{"compound": "V5Se8", "space_group": "C2/m", "system": "neutral Se-on-V antisite (site 1 of 3), 26-atom cell", "method": "HSE06 hybrid DFT", "remark": "doubtful", "net μ_spin per cell [Bohr magnetons]": 7.002, "highest spin magnetic moment among all atomic sites [Bohr magnetons]": 1.992}
{"compound": "La2HfO5", "space_group": "C2/c", "system": "Cl substituting for O (site 1 of 3), 2.5% Cl", "method": "TM", "net μ_spin per cell [Bohr magnetons]": 1, "highest spin magnetic moment among all atomic sites [Bohr magnetons]": 0.099}
{"compound": "Mg2FeTaO6", "space_group": "R3", "system": "Mn on the Fe site, 1 in every 4 substituted", "method": "r2SCAN+rVV10", "remark": "not the ground state", "net μ_spin per cell [Bohr magnetons]": 19, "highest spin magnetic moment among all atomic sites [Bohr magnetons]": 3.994}
{"compound": "Ba3Ti2MnO9", "space_group": "P-3m1", "system": "neutral Mn-on-Ti antisite, 45-atom cell", "method": "vdW-DF-C09", "net μ_spin per cell [Bohr magnetons]": 12, "highest spin magnetic moment among all atomic sites [Bohr magnetons]": 2.518}
{"compound": "Mg3MoO6", "space_group": "R3", "system": "Sb on the Mg site (site 1 of 3), 1 in every 21 substituted", "method": "rev-vdW-DF2", "remark": "doubtful", "net μ_spin per cell [Bohr magnetons]": 0.064, "highest spin magnetic moment among all atomic sites [Bohr magnetons]": 0.021}
{"compound": "In3Al3P2As4", "space_group": "P3m1", "system": "Si on the P site (next to 4 Al), 1 in every 6 substituted", "method": "BEEF-vdW", "remark": "doubtful", "net μ_spin per cell [Bohr magnetons]": 0.284, "highest spin magnetic moment among all atomic sites [Bohr magnetons]": 0.022}
{"compound": "Ga2B4As3Sb3", "space_group": "P3m1", "system": "neutral As antisite on the B site (site 2 of 4), 36 atoms/cell", "method": "PBEsol+D3(BJ)", "remark": "doubtful", "net μ_spin per cell [Bohr magnetons]": 0.003}
{"compound": "Cd3ZnSn2O8", "space_group": "Imm2", "system": "neutral Cd antisite on the Sn site, 28 atoms/cell", "method": "DFT (PBEsol)", "net μ_spin per cell [Bohr magnetons]": 1.93, "highest spin magnetic moment among all atomic sites [Bohr magnetons]": 0.319}